Computed values

At the LAK on r2SCAN geometries level, a Zn atom (bonded to 4 O; 2.30 Å from the defect) at interstitial H (charge -1; as H on metal; nearest metals In at 1.8 Å, Zn at 2.3 Å, In at 2.8 Å, Zn at 3.0 Å and Zn at 3.1 Å) in amorphous phase of In-Ga-Zn-O with 4:2:3 cation stoichiometry (remark: such values missed their lab check; a learned potential made the glass; usually not the lowest form at this charge) shows a quadrupole coupling C_Q of ⁶⁷Zn of -32.8 MHz. According to r2SCAN with semicore states, a Zn atom (bonded to 4 O at 1.89 to 2.06 Å) in low-density a-InGaZnO4 model with ρ = 5.53 g·cm⁻³ (defect-free quenched configuration #4) (remark: such values missed their lab check; a learned potential made the glass) has a quadrupole coupling C_Q of ⁶⁷Zn of -21.5 MHz. At the HSE06 on r2SCAN geometries level, a Zn atom (bonded to 4 O; 3.49 Å from the defect) at an O vacancy holding one H (charge -1; as H on metal; the missing O was bonded to 2 In, 1 Ga and 1 Zn; nearest metals In at 1.8 Å, In at 1.9 Å, In at 2.7 Å, In at 3.3 Å and Ga at 3.6 Å) in amorphous phase of In-Ga-Zn-O with 5:1:3 cation stoichiometry (remark: such values missed their lab check; a learned potential made the glass; it may ionize in a larger cell; metals trap two of the electrons, and in HSE06 such forms are almost never as stable as charge +1) shows a quadrupole coupling C_Q of ⁶⁷Zn of 16.4 MHz. According to HSE06 on r2SCAN geometries, a Zn atom (bonded to 4 O; 1.82 Å from the defect) at an O vacancy (charge +2; the missing O was bonded to 1 In and 3 Zn; nearest metals Zn at 1.8 Å, Zn at 2.4 Å, Zn at 2.5 Å, Zn at 2.9 Å and In at 3.2 Å) in amorphous In-Ga-Zn oxide (In:Ga:Zn = 5:1:6) (remark: such values missed their lab check; a learned potential made the glass) has a quadrupole coupling C_Q of ⁶⁷Zn of 12.8 MHz. According to DFT (r2SCAN), a Zn atom (bonded to 4 O at 1.89 to 2.22 Å) in amorphous In-Ga-Zn oxide (In:Ga:Zn = 1:1:2) (defect-free, quenched sample 5) (remark: such values missed their lab check; a learned potential made the glass; the sign means little, as η is near 1) has a quadrupole coupling C_Q of ⁶⁷Zn of -29.4 MHz and a field-gradient asymmetry η of 0.95. According to LAK on r2SCAN geometries, a Zn atom (bonded to 4 O; 3.06 Å from the defect) at interstitial H (charge -1; as H on metal; nearest metals Zn at 1.6 Å, Zn at 1.7 Å, In at 2.7 Å, Zn at 2.7 Å and In at 2.8 Å) in amorphous In-Zn oxide (In:Zn = 1:3) (remark: such values missed their lab check; a learned potential made the glass; usually not the lowest form at this charge) has a quadrupole coupling C_Q of ⁶⁷Zn of 13.5 MHz. At the DFT (r2SCAN) level, a Zn atom (bonded to 4 O; 2.49 Å from the defect) at an O vacancy holding two H (charge 0; as two H on metals; the missing O was bonded to 3 In and 1 Ga; nearest metals Ga at 1.9 Å, In at 2.3 Å, In at 2.6 Å, In at 2.6 Å and Ga at 3.3 Å) in amorphous phase of In-Ga-Zn-O with 2:1:2 cation stoichiometry (remark: such values missed their lab check; a learned potential made the glass) shows a quadrupole coupling C_Q of ⁶⁷Zn of 28.8 MHz and a field-gradient asymmetry η of 0.49. According to HSE06 on r2SCAN geometries, a Zn atom (bonded to 5 O; 3.28 Å from the defect) at an O vacancy holding one H (charge +1; as H on metal; the missing O was bonded to 1 In, 1 Ga and 1 Zn; nearest metals Zn at 1.7 Å, Ga at 2.0 Å, In at 2.6 Å, Ga at 3.1 Å and Ga at 3.2 Å) in amorphous In-Ga-Zn oxide (In:Ga:Zn = 1:3:2) (remark: such values missed their lab check; a learned potential made the glass) has a quadrupole coupling C_Q of ⁶⁷Zn of 17.5 MHz. According to HSE06 on r2SCAN geometries, a Zn atom (neighbours O at 1.88, 1.95, 2.01 and 2.28 Å; nearest metal Ga at 2.87 Å; 2.53 Å from the defect) at an O vacancy (charge +2; the missing O was bonded to 2 In, 1 Ga and 1 Zn; nearest metals Zn at 2.5 Å, In at 2.8 Å, Ga at 2.8 Å, In at 3.3 Å and In at 3.5 Å) in amorphous phase of In-Ga-Zn-O with 3:2:1 cation stoichiometry (remark: such values missed their lab check; a learned potential made the glass; includes a lasting rearrangement of the glass) has a quadrupole coupling C_Q of ⁶⁷Zn of 36.3 MHz and a field-gradient asymmetry η of 0.52. At the LAK on r2SCAN geometries level, a Zn atom (bonded to 4 O; 3.57 Å from the defect) at an O vacancy (charge 0; the missing O was bonded to 1 In, 1 Ga and 2 Zn; nearest metals Ga at 1.7 Å, In at 1.9 Å, Zn at 2.0 Å, Zn at 2.6 Å and Ga at 2.8 Å) in amorphous phase of In-Ga-Zn-O with 2:1:3 cation stoichiometry (remark: such values missed their lab check; a learned potential made the glass; it may ionize in a larger cell) shows a quadrupole coupling C_Q of ⁶⁷Zn of 26.8 MHz. At the HSE06 on r2SCAN geometries level, a Zn atom (bonded to 4 O; to 3 O without the defect; 3.63 Å from the defect) at an O vacancy (charge +2; the missing O was bonded to 4 Zn; nearest metals Zn at 2.4 Å, Zn at 2.5 Å, Zn at 2.5 Å, Zn at 2.7 Å and Zn at 3.6 Å) in amorphous oxide of Ga and Zn in the atomic ratio 1:5 (remark: such values missed their lab check; a learned potential made the glass) shows a quadrupole coupling C_Q of ⁶⁷Zn of 29.2 MHz. According to HSE06 on r2SCAN geometries, a Zn atom (bonded to 5 O; 2.49 Å from the defect) at interstitial H (charge -1; as a hydroxyl; nearest metals In at 2.4 Å, Zn at 2.5 Å, In at 2.6 Å, Zn at 2.6 Å and Ga at 3.5 Å) in amorphous In-Ga-Zn oxide (In:Ga:Zn = 1:1:4) (remark: such values missed their lab check; a learned potential made the glass; it may ionize in a larger cell; metals trap two of the electrons, and in HSE06 such forms are almost never as stable as charge +1) has a quadrupole coupling C_Q of ⁶⁷Zn of 12.0 MHz. At the r2SCAN with semicore states level, a Zn atom (bonded to 4 O at 1.90 to 2.07 Å) in amorphous oxide of In and Zn in the atomic ratio 1:1 (defect-free quenched configuration #4) (remark: such values missed their lab check; a learned potential made the glass) shows a quadrupole coupling C_Q of ⁶⁷Zn of 16.9 MHz. According to HSE06 on r2SCAN geometries, a Zn atom (with a share of the trapped electrons; neighbours O at 1.99, 2.05, 2.15 and 2.20 Å; nearest metal Ga at 2.40 Å; 3.17 Å from the defect) at an O vacancy holding one H (charge -1; as H on metal; the missing O was bonded to 3 Ga; nearest metals Ga at 1.8 Å, Ga at 2.2 Å, Ga at 2.4 Å, Ga at 2.8 Å and Zn at 3.2 Å) in amorphous phase of In-Ga-Zn-O with 1:4:1 cation stoichiometry (remark: such values missed their lab check; a learned potential made the glass; it may ionize in a larger cell; metals trap two of the electrons, and in HSE06 such forms are almost never as stable as charge +1) has a quadrupole coupling C_Q of ⁶⁷Zn of 12.9 MHz and a field-gradient asymmetry η of 0.43. According to HSE06 on r2SCAN geometries, a Zn atom (bonded to 4 O at 1.90 to 2.22 Å) in amorphous oxide of Ga and Zn in the atomic ratio 1:1 (defect-free quenched configuration #2) (remark: such values missed their lab check; a learned potential made the glass; the sign means little, as η is near 1) has a quadrupole coupling C_Q of ⁶⁷Zn of -29.8 MHz. At the DFT (r2SCAN) level, a Zn atom (bonded to 4 O at 1.91 to 2.11 Å) (the lower in coupling of 2 such) in amorphous In-Zn oxide (In:Zn = 1:5) (defect-free, quenched sample 2) (remark: such values missed their lab check; a learned potential made the glass) shows a quadrupole coupling C_Q of ⁶⁷Zn of -19.1 MHz and a field-gradient asymmetry η of 0.38. At the DFT (r2SCAN) level, a Zn atom (neighbours O at 1.83, 1.85 and 1.91 Å; nearest metal Zn at 3.07 Å; 2.56 Å from the defect) at an O vacancy (charge +2; the missing O was bonded to 1 Ga and 3 Zn; nearest metals Zn at 2.2 Å, Ga at 2.5 Å, Zn at 2.6 Å, Zn at 2.7 Å and Zn at 3.4 Å) in amorphous phase of In-Ga-Zn-O with 1:3:6 cation stoichiometry (remark: such values missed their lab check; a learned potential made the glass) shows a quadrupole coupling C_Q of ⁶⁷Zn of 57.6 MHz and a field-gradient asymmetry η of 0.36. According to HSE06 on r2SCAN geometries, a Zn atom (bonded to 4 O; 3.33 Å from the defect) at an O vacancy holding two H (charge +2; as one H on metal and a hydroxyl; the missing O was bonded to 1 Ga and 3 Zn; nearest metals Ga at 1.9 Å, Zn at 1.9 Å, Zn at 2.1 Å, Zn at 2.8 Å and Zn at 3.3 Å) in amorphous oxide of Ga and Zn in the atomic ratio 1:2 (remark: such values missed their lab check; a learned potential made the glass; the sign means little, as η is near 1) has a quadrupole coupling C_Q of ⁶⁷Zn of 17.7 MHz.